Simulation summary

strontium chromium rhenium oxide (space group Fm-3m, cubic) by PW91 (remark: doubtful: it includes the strain energy of another functional's geometry) => enthalpy of formation -2.5 eV per atom
AgCu2Ni3Sn2 (space group Cmmm, orthorhombic) by r²SCAN => enthalpy of formation 0.0 eV per atom
ordered MoTe0.75S1.25 (space group Cm, monoclinic) by PBE+D3(BJ) => enthalpy of formation -0.7 eV per atom
Au5CuSn6 (space group P-3m1, trigonal) by SevenNet-l3i5 (machine-learned potential) => enthalpy of formation -0.2 eV per atom
Mo6IrCu (space group P4/mmm) by GGA-PBE => enthalpy of formation 0.1 eV per atom
LiBaBi (space group P-6m2) by PBE+rVV10L (remark: doubtful: it includes the strain energy of another functional's geometry) => enthalpy of formation -0.8 eV per atom
AuCuTi2 (space group P4mm, tetragonal) by GGA-PBEsol => enthalpy of formation -0.3 eV per atom
In2Te3 (space group Imm2) by r2SCAN+SOC (remark: doubtful: it includes the strain energy of another functional's geometry) => enthalpy of formation -0.4 eV per atom; vs experiment: In2Te3 (β, F-43m): formation enthalpy -199 kJ/mol
rhombohedral Bi2Te3 (space group R-3m), sheet, 1 layer by PBE+D3(BJ) => enthalpy of formation -0.1 eV per atom
CuFeCl4 (space group C2/m) by PET-OMat-S (machine-learned potential) (remark: doubtful: it includes the strain energy of another functional's geometry) => enthalpy of formation -0.8 eV per atom
Ag4MgSc3 (space group Im-3m, cubic) by PET-MAD-S 1.6 (machine-learned potential) => enthalpy of formation -0.2 eV per atom
tungsten dioxide (space group P21/c, monoclinic) by GGA-PBEsol => enthalpy of formation -1.7 eV per atom; vs experiment: formation enthalpy -570 kJ/mol (298 K)
vanadium disulfide (space group P-3m1, trigonal), freestanding sheet, 1 monolayer by PW91 (remark: doubtful: it includes the strain energy of another functional's geometry) => enthalpy of formation -1.0 eV per atom
SnPbSTe (space group R3m) by GGA-PBE => enthalpy of formation -0.4 eV per atom
villiaumite (sodium fluoride) by GGA-PBEsol => enthalpy of formation -2.7 eV per atom; vs experiment: formation enthalpy -136 kcal/mol (rock-salt)
Al8Ti3 (space group C2/m, monoclinic) by r2SCAN+rVV10 (remark: doubtful: it includes the strain energy of another functional's geometry) => enthalpy of formation -0.4 eV per atom
AgCoCuRh (space group P1, triclinic) by DFT-LDA (remark: doubtful: it includes the strain energy of another functional's geometry) => enthalpy of formation 0.3 eV per atom
Al3Rh (space group Pm-3m, cubic) by GGA-PBEsol => enthalpy of formation -0.5 eV per atom
BrCl2Na3 (space group I4/mmm, tetragonal) by GGA-PBEsol => enthalpy of formation -1.8 eV per atom
CdSnS2 (space group R3m), sheet, 1 layer by r2SCAN+D3(BJ) => enthalpy of formation -0.4 eV per atom
S2Se2VW (space group P3m1, trigonal) by DFT-LDA (remark: doubtful: it includes the strain energy of another functional's geometry) => enthalpy of formation -0.9 eV per atom
ordered CsMgBr1.5I1.5 (space group P-6m2, hexagonal) by r²SCAN (remark: doubtful: it includes the strain energy of another functional's geometry) => enthalpy of formation -1.8 eV per atom
diniobium carbide (space group P-3m1, trigonal) by PET-OMAD-S (machine-learned potential) => enthalpy of formation -0.5 eV per atom; vs experiment: Nb2C (hexagonal): formation enthalpy -186.2 kJ/mol (298 K)
orthorhombic MgGeN2 (space group Pna21) by PET-OMAD-S (machine-learned potential) => enthalpy of formation -0.7 eV per atom